Calculated properties

At the GGA-PBEsol level, the (100) surface of RuCuAl4 (space group I422) (5.9 Å film) shows a surface energy γ of 1.86 J m⁻².